Computed values

| crystal | space group | system | functional | remark | result |
|---|---|---|---|---|---|
| novgorodovaite (Ca2(C2O4)Cl2·2H2O) | - | - | r²SCAN | - | mean phonon frequency (Ca) 199 cm-1; mean phonon frequency (H) 1669 cm-1; mean phonon frequency (C) 971 cm-1; mean phonon frequency (O) 480 cm-1; mean phonon frequency (Cl) 155 cm-1 |
| Sr3Sn2O7 | Cmcm | - | r²SCAN | has imaginary modes; without LO-TO splitting | top optical phonon 768 cm-1 |
| LaPtAlO6 | P312 | at 600 K | r²SCAN | - | lattice thermal conductivity 2.1 W/(m K); isotopically pure lattice thermal conductivity 2.1 W/(m K); lattice thermal conductivity in 100 nm grains 1.8 W/(m K); lattice thermal diffusivity 0.70 mm²/s; isochoric heat capacity 2.95 MJ/(m³ K); heat capacity weighted anharmonic linewidth percent of frequency 3.7 |
| RhB (rhodium monoboride) | P63/mmc | - | r²SCAN | - | plasma energy 4.8 eV; root mean square Fermi speed 0.84 ×10⁶ m/s; coupling weighted logarithmic mean phonon energy 24 meV; coupling weighted root mean square phonon energy 37 meV; lambda times mean square phonon energy 230 meV²; phonon energy below which half of lambda lies 22 meV |